Relaxed structures from a DFT study of K on Ga's site in GaAl3P4 (P-43m)

They can include metastable forms and reference structures, such as a clean host or a free molecule. Learned potentials proposed many of the starting structures, and made any amorphous part.

A periodic cell (Al36Ga11KP48, charge -2), relaxed in r2SCAN:
96
Lattice="5.4726 10.9453 5.4726 5.4726 5.4726 -10.9453 -5.4726 10.9453 -5.4726" pbc="T T T"
P 1.672 18.093 -14.744
P 4.093 12.306 -12.321
P 1.366 15.036 -12.323
P 4.136 17.774 -12.279
Al 2.728 13.671 -10.95
Ga -0.008 16.401 -10.955
Al 2.735 19.151 -10.949
P 4.098 9.563 -9.579
P 1.372 12.299 -9.58
P -1.371 15.027 -9.574
P 4.112 15.024 -9.586
P 1.37 17.772 -9.584
P 4.103 20.517 -9.573
P 6.841 23.265 -9.575
Al 5.496 8.255 -8.158
Al 2.736 10.926 -8.212
Al -0.002 13.649 -8.212
Al 5.473 13.659 -8.202
Al 2.748 16.397 -8.227
Al -0.002 19.136 -8.213
Al 5.483 19.143 -8.215
Al 2.729 21.877 -8.197
Al 5.432 24.58 -8.175
P 4.1 6.827 -6.86
P 1.383 15.02 -6.873
P 4.108 17.769 -6.857
P 1.371 9.556 -6.842
P 6.822 9.626 -6.778
P -1.386 12.301 -6.846
P 4.093 12.297 -6.836
P 6.842 15.025 -6.844
P 1.362 20.499 -6.839
P 6.806 20.557 -6.849
P 4.089 23.221 -6.8
Al 2.733 8.176 -5.477
Ga -0.009 10.931 -5.479
Al 2.731 13.663 -5.473
Ga 0.052 16.412 -5.506
Ga 5.486 16.404 -5.475
Al 2.763 19.15 -5.476
Al 8.169 19.181 -5.508
Ga 5.469 21.883 -5.481
Al 2.72 24.6 -5.463
Ga 5.439 10.941 -5.42
Al 8.165 13.624 -5.439
Al -2.686 13.725 -5.447
P 1.398 17.75 -4.157
P 1.365 6.828 -4.101
P 4.073 9.546 -4.092
P -1.377 9.564 -4.109
P 1.365 12.298 -4.099
P 6.79 12.277 -4.072
P 4.108 15.028 -4.112
P -1.307 15.099 -4.123
P 6.863 17.768 -4.106
P 4.158 20.508 -4.136
P 9.351 14.806 -3.894
Al 0.033 19.097 -2.78
Al 5.482 19.128 -2.751
Al 2.768 21.827 -2.769
Al 2.731 5.455 -2.738
Al -0.009 8.196 -2.745
Al 2.721 10.923 -2.722
Al -2.698 10.959 -2.699
Al -0.007 13.676 -2.739
Al 5.469 13.678 -2.71
Al -2.731 16.399 -2.729
Al 2.747 16.404 -2.746
Al 8.175 16.354 -2.704
P 1.58 20.278 -1.593
P 1.369 4.09 -1.374
P 4.109 6.823 -1.379
P 1.358 9.55 -1.364
P 4.091 12.298 -1.363
P 1.368 15.045 -1.374
P 4.143 17.75 -1.387
P -1.374 17.783 -1.374
P 6.809 15.036 -1.313
K 0.038 0.091 0.036
Ga -0.004 5.457 -0.005
Al 2.744 8.188 -0.001
Ga 0.003 10.94 0.002
Ga 5.471 10.931 0.013
Al 2.73 13.674 0.007
Ga 0 16.421 0.001
Ga 5.463 16.414 -0.005
Al 2.769 19.106 -0.04
P 1.342 12.293 1.339
P 4.097 15.085 1.331
P 1.371 6.824 1.368
P 4.101 9.553 1.37
P 6.838 12.295 1.39
Al 2.704 10.947 2.704
Al 5.438 13.711 2.696
Al 2.726 16.405 2.725
P 3.836 12.562 3.835

A periodic cell (Al36Ga11KP48, atomic moments summing to 1 μB), relaxed in r2SCAN:
96
Lattice="5.4726 10.9453 5.4726 5.4726 5.4726 -10.9453 -5.4726 10.9453 -5.4726" pbc="T T T"
P 1.727 18.135 -14.67
Al 2.746 21.893 -13.669
Al 2.804 16.37 -13.603
P 1.361 15.027 -12.31
P 4.1 23.263 -12.308
Ga 0.013 10.967 -10.981
Al 2.648 8.273 -10.903
Al 2.739 13.67 -10.947
Ga 0.003 16.408 -10.945
Al 2.742 19.15 -10.933
P 4.113 9.57 -9.578
P 1.382 12.299 -9.583
P -1.362 15.024 -9.578
P 4.116 15.028 -9.583
P 1.374 17.776 -9.578
P 4.107 20.526 -9.578
P 6.838 23.265 -9.574
Al 8.122 16.352 -8.288
Al 2.737 10.933 -8.204
Al 0.005 13.651 -8.218
Al 5.476 13.66 -8.205
Al 2.748 16.399 -8.227
Al 0.002 19.142 -8.213
Al 5.464 19.145 -8.223
Al 2.734 21.883 -8.201
Al 5.426 24.641 -8.234
Al 5.444 8.266 -8.114
P 9.175 18.155 -7.229
P 1.388 15.015 -6.873
P 4.107 17.773 -6.859
P 6.825 20.549 -6.878
P 4.091 6.817 -6.843
P 1.374 9.56 -6.841
P 6.847 9.617 -6.789
P -1.381 12.295 -6.844
P 4.103 12.301 -6.841
P 6.84 15.022 -6.833
P 1.368 20.507 -6.841
P 4.103 23.253 -6.844
Ga 0.043 5.472 -5.509
Al 2.741 8.19 -5.469
Ga 0.007 10.934 -5.476
Al 2.741 13.666 -5.474
Al -2.637 13.757 -5.468
Ga 0.054 16.41 -5.52
Ga 5.477 16.412 -5.48
Al 2.757 19.15 -5.485
Al 2.74 24.602 -5.472
Ga 5.462 10.961 -5.43
Al 8.227 13.685 -5.42
P 1.396 17.75 -4.154
P 4.177 20.513 -4.167
P 1.379 6.827 -4.098
P -1.365 9.564 -4.112
P 4.098 9.562 -4.1
P 1.373 12.302 -4.102
P 6.835 12.306 -4.087
P 4.112 15.034 -4.114
P 9.554 15.019 -4.087
P -1.3 15.105 -4.097
P 6.855 17.756 -4.093
Al 0.01 19.079 -2.782
Al 2.805 21.832 -2.798
Al 2.749 5.451 -2.744
Al 0.006 8.195 -2.745
Al 2.735 10.927 -2.733
Al 0.02 13.678 -2.735
Al 5.478 13.676 -2.729
Al 8.231 16.341 -2.749
Al 2.755 16.408 -2.749
Al 5.486 19.14 -2.748
P 1.625 20.238 -1.626
P 1.369 4.087 -1.363
P -1.368 6.837 -1.378
P 4.109 6.824 -1.38
P 1.373 9.553 -1.372
P 4.104 12.302 -1.374
P 6.848 15.024 -1.356
P 1.377 15.056 -1.376
P 4.153 17.751 -1.385
P -1.328 12.318 -1.336
K 0.229 0.406 -0.266
Ga 0.002 5.475 -0.003
Al 2.747 8.188 -0.007
Ga 0.007 10.918 -0.006
Ga 5.474 10.934 -0.003
Al 2.74 13.677 -0.023
Ga 0.006 16.422 -0.003
Al 2.783 19.088 -0.007
P 1.342 12.317 1.324
P 4.096 15.099 1.306
P 1.378 6.83 1.367
P 4.114 9.554 1.365
P 6.848 12.287 1.384
Al 5.49 13.767 2.631
Al 2.739 16.428 2.716

A periodic cell (Al36Ga11KP48, atomic moments summing to 1.1 μB), relaxed in r2SCAN:
96
Lattice="5.4726 10.9453 5.4726 5.4726 5.4726 -10.9453 -5.4726 10.9453 -5.4726" pbc="T T T"
K 0.009 16.387 -15.793
P 1.348 15.06 -12.341
P 4.154 17.808 -12.256
Al 2.731 13.678 -10.964
Ga -0.004 10.924 -10.918
Ga -0.01 16.422 -10.945
Ga 5.496 16.408 -10.915
Al 2.735 19.165 -10.924
Ga 5.463 21.893 -10.939
P 4.087 9.576 -9.601
P 1.369 12.322 -9.587
P 4.088 15.043 -9.588
P -1.38 15.05 -9.587
P 1.361 17.789 -9.578
P 6.827 17.78 -9.568
P 4.099 20.529 -9.561
Al 2.727 10.943 -8.224
Al 0 13.682 -8.225
Al 5.459 13.677 -8.217
Al 2.737 16.415 -8.215
Al 5.473 19.154 -8.2
Al 2.712 21.871 -8.194
Al 8.19 21.88 -8.212
Al 5.451 8.327 -8.138
Al 5.47 24.507 -8.124
P 4.099 6.837 -6.873
P 1.355 9.58 -6.855
P -1.37 12.316 -6.867
P 1.369 15.045 -6.86
P 6.821 15.057 -6.859
P 9.518 17.837 -6.897
P 6.843 9.641 -6.78
P 4.083 12.314 -6.85
P 4.093 17.79 -6.845
P 1.35 20.509 -6.834
P 6.81 20.549 -6.836
P 4.064 23.205 -6.774
Al 2.71 8.201 -5.489
Ga -0.006 10.956 -5.478
Al 8.087 13.584 -5.526
Al 2.726 13.683 -5.476
Al -2.643 13.788 -5.54
Ga 5.461 16.415 -5.471
Ga 0.041 16.451 -5.498
Al 2.739 19.16 -5.465
Al 8.204 19.151 -5.545
Ga 5.404 10.947 -5.437
P 1.361 6.841 -4.107
P 4.062 9.549 -4.1
P -1.375 9.573 -4.121
P 1.362 12.319 -4.102
P 6.767 12.274 -4.071
P 4.088 15.05 -4.103
P -1.312 15.11 -4.107
P 1.376 17.788 -4.114
P 6.836 17.799 -4.121
P 4.111 20.522 -4.104
P -3.666 12.756 -3.716
P 9.117 14.604 -3.698
Al 2.727 5.475 -2.743
Al -0.004 8.21 -2.743
Al 5.458 8.204 -2.735
Al -2.626 10.934 -2.658
Al 2.713 10.935 -2.729
Al 0.012 13.696 -2.731
Al 5.43 13.682 -2.714
Al 2.731 16.427 -2.732
Al 8.074 16.432 -2.657
Al 5.46 19.146 -2.742
Al 0.024 19.17 -2.745
Al 2.723 21.868 -2.746
P 1.45 20.447 -1.461
P 1.35 4.11 -1.392
P -1.38 6.841 -1.387
P 4.092 6.841 -1.376
P 1.358 9.565 -1.364
P 4.074 12.305 -1.36
P 1.371 15.058 -1.36
P -1.366 17.798 -1.374
P 4.12 17.77 -1.367
P 6.771 15.031 -1.3
Al 2.735 19.154 -0.055
Ga -0.001 5.477 -0.007
Al 2.742 8.213 0.007
Ga 5.461 10.945 0.013
Al 2.718 13.676 0.018
Al 8.176 13.664 0.031
Ga 5.424 16.423 0.036
P 1.366 6.842 1.366
P 4.093 9.58 1.376
P 6.822 12.315 1.385
P 4.083 15.054 1.373
P 1.37 17.798 1.359
Al 2.743 5.489 2.736
Al 2.749 10.985 2.747
Al 5.416 13.665 2.743

A periodic cell (Al36Ga11KP48, charge -1, atomic moments summing to 0.5 μB), relaxed in r2SCAN:
96
Lattice="5.4726 10.9453 5.4726 5.4726 5.4726 -10.9453 -5.4726 10.9453 -5.4726" pbc="T T T"
Al 0.043 13.598 -13.598
P 1.39 15.056 -12.314
Al 2.674 8.314 -10.967
Ga 0.003 16.412 -10.952
Al 2.735 19.158 -10.957
Ga -0.03 10.951 -10.911
Al 2.739 13.677 -10.942
P 4.119 9.573 -9.575
P 1.375 12.312 -9.573
P 4.112 15.04 -9.578
P -1.365 15.05 -9.574
P 1.376 17.786 -9.579
P 4.097 20.53 -9.584
Al 0.022 8.204 -8.22
Al 5.542 8.213 -8.214
Al 2.748 10.942 -8.215
Al 0.001 13.668 -8.209
Al 5.49 13.68 -8.205
Al 2.745 16.41 -8.217
Al 0.006 19.149 -8.207
Al 5.468 19.164 -8.218
Al 2.734 21.885 -8.197
Al 2.678 5.461 -8.115
P 4.12 6.851 -6.854
P 1.375 15.041 -6.858
P 4.111 17.786 -6.852
P 1.38 9.578 -6.844
P 6.832 9.609 -6.815
P -1.372 12.317 -6.849
P 4.105 12.318 -6.844
P 6.871 15.053 -6.837
P 1.37 20.515 -6.834
P 6.775 20.593 -6.848
P 4.091 23.227 -6.789
Al 2.732 2.734 -5.461
Ga -0.031 5.513 -5.483
Al 2.732 8.191 -5.48
Ga -0.009 10.945 -5.478
Ga 5.428 10.917 -5.455
Al 8.143 13.581 -5.459
Al 2.738 13.682 -5.477
Ga 0.022 16.417 -5.489
Ga 5.485 16.42 -5.476
K 10.334 16.443 -5.482
Al 2.754 19.153 -5.467
Al -2.718 13.678 -5.433
P 1.366 6.841 -4.106
P 4.076 9.549 -4.093
P -1.371 9.575 -4.11
P 1.372 12.315 -4.107
P 6.772 12.258 -4.084
P -1.338 15.077 -4.116
P 4.11 15.051 -4.112
P 1.38 17.77 -4.138
P 6.883 17.781 -4.116
P 4.13 20.509 -4.105
P -4.018 12.399 -4.041
P 9.214 14.639 -3.693
Al 0.054 2.812 -2.809
Al -2.741 10.982 -2.765
Al 2.739 5.476 -2.737
Al -0.003 8.213 -2.749
Al 2.724 10.938 -2.733
Al 0 13.688 -2.742
Al 5.461 13.684 -2.725
Al -2.722 16.414 -2.731
Al 2.744 16.426 -2.747
Al 0.074 19.155 -2.738
Al 2.746 21.835 -2.72
P 1.394 4.109 -1.36
P -1.368 6.846 -1.375
P 4.108 6.844 -1.374
P 1.362 9.568 -1.369
P -1.373 12.319 -1.381
P 4.093 12.31 -1.367
P 1.373 15.059 -1.377
P -1.355 17.801 -1.379
P 4.123 17.795 -1.398
P 1.441 20.457 -1.433
P 6.782 15.046 -1.306
Al 2.746 19.17 -0.053
Ga 0.003 5.472 -0.007
Al 2.745 8.21 0.001
Ga -0.037 10.944 -0.039
Ga 5.474 10.948 0.01
Al 2.731 13.688 -0.002
Ga 0.006 16.429 0.002
P 1.303 12.316 1.304
P 4.104 15.089 1.335
P 1.379 6.84 1.37
P 4.116 9.567 1.375
P 6.865 12.298 1.379
P 1.393 17.797 1.355
Al 2.672 10.956 2.635
Al 2.735 16.419 2.732
P 3.716 12.752 3.66

A periodic cell (Al36Ga11KP48, charge -1, atomic moments summing to 0.5 μB), relaxed in r2SCAN with forces of up to 0.13 eV/Å left:
96
Lattice="5.4726 10.9453 5.4726 5.4726 5.4726 -10.9453 -5.4726 10.9453 -5.4726" pbc="T T T"
K 0.132 16.458 -15.793
P 1.355 15.045 -12.358
Al 2.731 13.675 -10.976
Ga -0.001 16.416 -10.965
Al 2.747 19.157 -10.934
P 4.099 9.558 -9.604
P 1.375 12.308 -9.598
P -1.372 15.046 -9.596
P 4.102 15.028 -9.597
P 1.37 17.778 -9.585
P 4.111 20.522 -9.571
Al 2.733 10.927 -8.234
Al 0 13.665 -8.239
Al 5.468 13.665 -8.215
Al 2.748 16.399 -8.227
Al -0.001 19.143 -8.212
Al 5.49 19.144 -8.214
Al 2.733 21.882 -8.205
Al 5.431 24.537 -8.176
Al 5.467 8.309 -8.133
P 4.093 6.828 -6.881
P 1.358 9.571 -6.86
P -1.377 12.298 -6.882
P 4.091 12.292 -6.857
P 1.377 15.022 -6.877
P 6.836 15.041 -6.869
P 4.108 17.776 -6.861
P 6.843 9.637 -6.774
P 1.368 20.51 -6.845
P 6.833 20.532 -6.849
P 4.098 23.2 -6.784
Al 2.717 8.188 -5.494
Ga -0.007 10.949 -5.484
Al 8.131 13.598 -5.511
Al 2.745 13.673 -5.487
Al -2.642 13.767 -5.532
Ga 0.062 16.435 -5.513
Ga 5.481 16.404 -5.48
Al 2.758 19.15 -5.482
Al 8.213 19.126 -5.546
Ga 5.483 21.852 -5.469
Al 2.725 24.602 -5.472
Ga 5.421 10.941 -5.425
P 1.363 6.833 -4.112
P 4.068 9.537 -4.103
P -1.388 9.566 -4.137
P 1.375 12.311 -4.113
P 6.789 12.269 -4.091
P 4.109 15.035 -4.107
P -1.295 15.1 -4.13
P 1.397 17.769 -4.141
P 6.852 17.779 -4.119
P 4.14 20.504 -4.124
P 9.219 14.697 -3.826
P -3.624 12.795 -3.671
Al -0.01 8.206 -2.758
Al 0.051 19.145 -2.758
Al 5.473 19.126 -2.751
Al 2.727 21.82 -2.764
Al 2.729 5.463 -2.75
Al -2.621 10.942 -2.656
Al 2.723 10.925 -2.733
Al 0.019 13.687 -2.739
Al 5.472 13.674 -2.721
Al -2.718 16.409 -2.743
Al 2.748 16.414 -2.743
Al 8.123 16.372 -2.7
P 1.442 20.434 -1.475
P 1.355 4.089 -1.399
P -1.375 6.831 -1.393
P 4.104 6.827 -1.387
P 1.361 9.553 -1.372
P 4.094 12.299 -1.375
P 1.383 15.046 -1.368
P -1.36 17.784 -1.395
P 4.14 17.75 -1.373
P -1.295 12.32 -1.306
P 6.791 15.037 -1.302
Al 2.732 19.135 -0.087
Ga 0.005 5.463 -0.012
Al 2.748 8.196 -0.004
Ga 0.044 10.931 0.038
Ga 5.471 10.934 0.01
Al 2.736 13.665 0.01
Ga 0 16.423 -0.007
Ga 5.443 16.397 0.028
P 1.372 6.827 1.364
P 4.105 9.556 1.368
P 1.384 12.293 1.38
P 6.844 12.302 1.373
P 4.095 15.044 1.37
P 1.376 17.797 1.353
Al 5.42 13.639 2.735
Al 2.721 16.402 2.717
Al 2.777 10.965 2.755
P 4.061 12.35 4.056

A periodic cell (Al18Ga5KP24, charge -1, atomic moments summing to 0.5 μB), relaxed in r2SCAN with forces of up to 0.11 eV/Å left:
48
Lattice="-5.4726 -5.4726 5.4726 -5.4726 5.4726 5.4726 -5.4726 0 -10.9453" pbc="T T T"
P -6.785 1.288 -6.898
Al -8.204 -2.723 -5.453
Ga -5.445 -0.045 -5.52
Al -8.101 2.613 -5.476
P -4.138 1.363 -4.17
P -6.812 -1.356 -4.125
P -9.591 1.364 -4.123
P -9.453 -3.99 -3.999
Al -8.211 -0.009 -2.766
Al -2.775 0.035 -2.788
Al -5.473 2.723 -2.759
Al -10.902 -2.736 -2.745
Al -10.977 2.672 -2.69
P -4.083 -1.401 -1.411
P -9.58 -1.345 -1.363
P -6.841 1.359 -1.405
P -9.557 4.062 -1.394
P -12.31 1.311 -1.304
Ga -5.471 -0.041 -0.091
Al -8.215 -2.734 -0.02
Ga -10.949 -0.044 0.031
Al -8.213 2.703 -0.015
P -6.84 -1.336 1.304
P -4.086 1.289 1.26
P -12.336 -1.39 1.376
P -9.582 1.348 1.363
P -6.868 4.075 1.365
Al -5.486 2.605 2.601
Al -5.503 -2.698 2.692
Al -13.682 0.03 2.742
Al -8.206 -0.011 2.723
Al -2.769 -0.044 2.728
Al -10.95 2.721 2.718
P -3.648 3.632 3.63
P -7.032 -3.912 3.892
P -4.132 -1.371 4.112
P -9.625 -1.339 4.086
P -12.309 1.367 4.113
P -6.846 1.368 4.101
K -5.381 5.142 5.207
Al -8.238 -2.711 5.413
Ga -5.473 -0.015 5.45
Ga -10.997 -0.027 5.469
Al -8.274 2.671 5.497
P -6.813 -1.394 6.795
P -9.65 1.306 6.838
P -7.083 3.824 7.071
Al -8.128 0.033 8.127

A periodic cell (Al36Ga11KP48, charge -1, atomic moments summing to 0.5 μB), relaxed in r2SCAN:
96
Lattice="5.4726 10.9453 5.4726 5.4726 5.4726 -10.9453 -5.4726 10.9453 -5.4726" pbc="T T T"
P 1.464 17.914 -14.934
Al 2.724 16.474 -13.669
Al 2.736 21.889 -13.671
P 4.096 12.318 -12.313
P 1.366 15.052 -12.318
P 4.117 17.785 -12.295
P 4.099 23.281 -12.305
Ga -0.008 16.417 -10.955
Ga 5.468 10.936 -10.944
Al 2.727 13.685 -10.949
Ga 5.467 16.421 -10.946
Al 2.732 19.158 -10.949
P 4.099 9.574 -9.572
P 1.37 12.307 -9.582
P 6.84 12.311 -9.572
P -1.375 15.049 -9.575
P 4.107 15.037 -9.582
P 1.369 17.783 -9.578
P 4.104 20.524 -9.577
P 6.826 23.286 -9.572
Al -2.641 10.984 -8.306
Al 0.02 8.196 -8.216
Al 5.499 8.225 -8.196
Al 2.74 10.938 -8.216
Al -0.007 13.663 -8.224
Al 5.473 13.676 -8.199
Al 2.742 16.406 -8.224
Al 8.194 16.465 -8.205
Al -0.005 19.143 -8.211
Al 5.484 19.152 -8.218
Al 2.732 21.883 -8.202
Al 8.199 21.896 -8.209
Al 5.425 24.602 -8.15
P 9.449 17.914 -6.953
P 1.382 15.015 -6.874
P 4.112 17.776 -6.86
P 6.834 20.537 -6.853
P 4.096 6.853 -6.843
P 1.368 9.576 -6.84
P 6.827 9.607 -6.807
P -1.382 12.329 -6.828
P 4.098 12.303 -6.84
P 6.845 15.043 -6.845
P 1.362 20.512 -6.841
P 4.09 23.217 -6.793
Al -2.623 8.107 -5.452
Al 2.723 8.19 -5.47
Ga -0.007 10.94 -5.476
Al 2.738 13.664 -5.474
Ga 0.013 16.378 -5.526
Ga 5.486 16.413 -5.473
Al 2.754 19.147 -5.497
Al 8.208 19.166 -5.501
Ga 5.498 21.883 -5.497
Ga 5.439 10.924 -5.442
Al 8.146 13.648 -5.424
Al -2.743 13.705 -5.419
P 1.4 17.713 -4.185
P 4.161 20.504 -4.152
P 1.356 6.837 -4.095
P -1.38 9.588 -4.094
P 4.072 9.552 -4.091
P 1.364 12.309 -4.099
P 6.788 12.267 -4.086
P 4.112 15.03 -4.111
P -1.338 15.082 -4.109
P 6.853 17.788 -4.109
P 9.321 14.831 -3.853
Al -0.011 19.041 -2.856
Al 2.722 5.463 -2.73
Al -0.008 8.208 -2.732
Al 2.726 10.934 -2.726
Al -0.01 13.681 -2.735
Al 5.474 13.676 -2.717
Al 2.747 16.387 -2.744
Al 8.164 16.411 -2.687
P 1.862 20.045 -1.858
P 1.365 4.099 -1.367
P 4.1 6.835 -1.375
P 1.362 9.568 -1.361
P 4.093 12.308 -1.362
P 1.366 15.047 -1.369
P 4.17 17.719 -1.391
P 6.813 15.042 -1.323
K 0.178 21.454 -0.2
Al 2.737 8.201 0.006
Ga 5.473 10.939 0.007
Al 2.73 13.678 0.011
Al 8.2 13.673 0.008
Ga 0 16.424 -0.001
Ga 5.476 16.384 0.028
P 1.348 12.301 1.345
P 4.098 9.579 1.379
P 6.822 12.323 1.384
P 4.083 15.074 1.359
Al 5.417 13.703 2.744

A periodic cell (Al18Ga5KP24, charge -2), relaxed in r2SCAN:
48
Lattice="-5.4726 -5.4726 5.4726 -5.4726 5.4726 5.4726 -5.4726 0 -10.9453" pbc="T T T"
P -6.816 1.301 -6.885
Al -8.138 -2.681 -5.458
Ga -10.943 -0.027 -5.466
Ga -5.418 0.014 -5.528
Al -8.188 2.666 -5.525
K -10.826 -5.209 -5.326
P -6.756 -1.307 -4.134
P -9.573 1.348 -4.101
P -9.143 -3.695 -3.671
Al -8.215 -0.034 -2.752
Al -2.77 -0.005 -2.78
Al -10.927 -2.679 -2.665
Al -5.495 -2.742 -2.718
Al -13.659 -0.087 -2.721
Al -10.993 2.656 -2.705
P -4.081 -1.415 -1.385
P -6.849 1.362 -1.408
P -9.565 4.049 -1.392
P -9.601 -1.299 -1.286
P -12.315 1.294 -1.296
Ga -5.452 -0.005 -0.079
Al -8.196 -2.716 -0.002
Al -8.209 2.707 -0.003
Ga -10.95 0.008 0.102
P -9.58 -4.1 1.315
P -6.808 -1.316 1.31
P -4.102 1.302 1.315
P -12.338 -1.412 1.381
P -9.565 1.378 1.423
P -6.859 4.048 1.386
Al -10.934 -2.747 2.724
Al -5.495 -2.72 2.687
Al -2.759 -0.087 2.723
Al -5.439 2.664 2.709
Al -13.617 -0.01 2.808
Al -8.198 -0.032 2.75
P -7.082 -3.891 3.842
P -3.974 3.895 3.96
P -4.132 -1.389 4.124
P -9.629 -1.34 4.121
P -6.838 1.337 4.103
P -12.27 1.343 4.187
Al -8.25 -2.731 5.431
Ga -10.958 -0.019 5.546
Al -8.233 2.659 5.505
P -6.822 -1.397 6.813
P -9.584 1.297 6.882
P -6.997 3.874 6.989

A periodic cell (Al18Ga5KP24, charge +3, net moment 1 μB), relaxed in HSE06:
48
Lattice="-5.4726 -5.4726 5.4726 -5.4726 5.4726 5.4726 -5.4726 0 -10.9453" pbc="T T T"
Al -8.321 -0.071 -8.06
P -6.771 1.282 -6.918
Al -8.221 -2.547 -5.512
Ga -5.419 -0.002 -5.501
Al -8.079 2.634 -5.519
P -9.481 1.314 -4.176
P -6.761 -1.355 -4.121
P -9.346 -3.874 -3.947
P -12.701 3.411 -3.43
Al -2.799 -0.054 -2.816
Al -8.123 0.002 -2.773
Al -10.992 -2.681 -2.73
Al -5.441 -2.72 -2.717
Al -10.579 2.701 -2.713
P -12.592 1.827 -1.827
P -14.784 -1.607 -1.61
P -6.836 -4.063 -1.392
P -9.538 -1.353 -1.434
P -6.806 1.377 -1.407
P -4.058 -1.379 -1.329
P -9.45 4.143 -1.334
Ga -5.47 0.001 -0.053
Al -8.194 -2.729 -0.018
Al -8.14 2.704 -0.013
K -0.414 -0.268 0.155
Ga -10.647 -0.214 0.226
P -9.573 -4.088 1.318
P -12.316 -1.376 1.323
P -6.875 -1.297 1.315
P -4.058 1.273 1.351
P -9.536 1.419 1.384
P -6.839 4.054 1.38
Al -5.498 -2.639 2.65
Al -10.915 -2.743 2.713
Al -13.597 -0.001 2.743
Al -5.472 2.645 2.673
Al -8.189 0.022 2.763
P -7.164 -3.793 3.802
P -9.619 -1.328 4.075
P -6.864 1.421 4.133
P -4.287 -1.327 4.19
Ga -11.07 -0.059 5.415
Al -8.319 -2.662 5.504
Ga -5.572 0.063 5.515
Al -8.35 2.579 5.528
P -6.887 -1.356 6.843
P -9.794 1.289 6.797
Al -8.292 0.064 8.065

A periodic cell (Al18Ga5KP24, charge +2, net moment 4 μB), relaxed in HSE06:
48
Lattice="-5.4726 -5.4726 5.4726 -5.4726 5.4726 5.4726 -5.4726 0 -10.9453" pbc="T T T"
P -6.797 1.323 -6.875
Al -8.114 -2.642 -5.498
Ga -5.432 -0.003 -5.49
Al -8.118 2.649 -5.441
P -6.792 -1.317 -4.09
P -9.576 1.368 -4.113
P -9.234 -3.771 -3.769
Al -13.602 0.027 -2.803
Al -2.822 -0.041 -2.829
Al -10.964 -2.639 -2.652
Al -8.2 0.019 -2.741
Al -10.901 2.647 -2.653
Al -5.481 2.737 -2.741
P -4.103 -1.371 -1.377
P -6.845 1.387 -1.387
P -9.566 4.095 -1.373
P -6.811 -4.069 -1.333
P -9.556 -1.31 -1.335
P -12.321 1.324 -1.316
Ga -5.492 0 -0.065
Al -8.205 -2.713 -0.004
K -16.392 -0.002 0.025
Al -8.211 2.72 -0.007
Ga -10.922 0.003 0.056
P -9.598 -4.067 1.327
P -6.857 -1.314 1.332
P -4.1 1.323 1.31
P -12.313 -1.369 1.367
P -9.572 1.389 1.38
P -6.854 4.094 1.357
Al -5.525 2.647 2.642
Al -5.453 -2.648 2.651
Al -8.219 0.016 2.731
Al -10.938 2.741 2.731
Al -13.588 -0.038 2.824
Al -2.818 0.025 2.795
P -7.161 -3.798 3.784
P -3.791 3.761 3.776
P -4.138 -1.382 4.137
P -9.622 -1.324 4.08
P -6.843 1.364 4.104
Al -8.3 2.648 5.426
Al -8.3 -2.649 5.49
Ga -10.976 -0.008 5.48
Ga -5.472 0.023 5.469
P -6.807 -1.38 6.802
P -9.618 1.325 6.866
P -7.164 3.759 7.157

A periodic cell (Al18Ga5KP24, charge +1, net moment 3 μB), relaxed in HSE06:
48
Lattice="-5.4726 -5.4726 5.4726 -5.4726 5.4726 5.4726 -5.4726 0 -10.9453" pbc="T T T"
P -6.842 1.291 -6.853
P -9.58 -1.386 -6.832
Al -8.117 -2.649 -5.479
Ga -5.442 -0.013 -5.49
Al -8.153 2.612 -5.408
P -6.803 -1.32 -4.07
P -9.613 1.347 -4.078
P -4.141 1.384 -4.122
P -12.305 4.079 -4.111
P -9.228 -3.753 -3.702
Al -2.85 -0.07 -2.788
Al -13.585 -0.01 -2.814
Al -5.495 -2.75 -2.708
Al -8.236 0.002 -2.721
Al -11.011 2.736 -2.747
Al -5.498 2.732 -2.723
Al -11.004 -2.673 -2.623
P -6.871 1.377 -1.376
P -9.597 4.051 -1.359
P -6.842 -4.096 -1.302
P -4.115 -1.422 -1.345
P -9.597 -1.325 -1.309
P -12.325 1.333 -1.334
K -16.054 0.318 -0.338
Ga -5.49 -0.006 -0.067
Al -8.23 -2.721 0.02
Al -8.234 2.708 0.018
Ga -10.958 0.017 0.065
P -6.867 -1.314 1.338
P -4.122 1.291 1.348
P -12.338 -1.381 1.382
P -9.593 1.375 1.414
P -6.871 4.082 1.385
Al -5.463 -2.651 2.655
Al -2.718 -0.088 2.694
Al -5.556 2.609 2.673
Al -8.236 -0.003 2.763
Al -13.628 -0.065 2.852
P -3.758 3.676 3.743
P -7.229 -3.772 3.764
P -9.649 -1.331 4.118
P -6.884 1.347 4.138
Ga -5.454 0.001 5.444
Al -8.334 -2.68 5.518
Ga -10.979 0.005 5.527
Al -8.199 2.738 5.545
P -6.796 -1.404 6.784
P -9.593 1.334 6.88

A periodic cell (Al18Ga5KP24), relaxed in HSE06:
48
Lattice="-5.4726 -5.4726 5.4726 -5.4726 5.4726 5.4726 -5.4726 0 -10.9453" pbc="T T T"
P -6.853 1.294 -6.866
P -9.603 -1.412 -6.811
K -10.922 -4.883 -5.489
Al -8.085 -2.678 -5.503
Ga -5.441 -0.009 -5.534
Al -8.227 2.688 -5.524
P -4.126 1.366 -4.153
P -6.776 -1.329 -4.1
P -9.58 1.347 -4.109
P -12.359 3.999 -4.055
P -9.136 -3.72 -3.655
Al -2.823 -0.098 -2.832
Al -8.219 -0.007 -2.756
Al -10.995 2.685 -2.751
Al -5.48 2.72 -2.751
Al -13.674 -0.111 -2.722
Al -10.987 -2.678 -2.621
P -4.086 -1.427 -1.36
P -6.848 1.358 -1.401
P -9.58 4.033 -1.381
P -9.578 -1.321 -1.317
P -12.311 1.292 -1.35
Ga -5.455 0.001 -0.073
Al -8.209 -2.73 -0.003
Al -8.208 2.697 -0.003
Ga -10.957 0.002 0.067
P -6.838 -1.323 1.311
P -4.104 1.29 1.347
P -12.33 -1.423 1.356
P -9.568 1.361 1.397
P -6.838 4.038 1.375
Al -5.432 -2.679 2.617
Al -2.738 -0.115 2.712
Al -8.198 -0.007 2.749
Al -10.938 2.72 2.746
Al -5.429 2.681 2.741
Al -13.596 -0.097 2.829
P -7.278 -3.726 3.658
P -4.044 3.983 4.033
P -9.638 -1.331 4.093
P -6.841 1.347 4.105
P -12.29 1.366 4.148
Al -8.331 -2.681 5.5
Ga -10.972 -0.011 5.524
Ga -5.472 -0.011 5.468
Al -8.187 2.69 5.523
P -6.811 -1.413 6.803
P -9.565 1.294 6.86
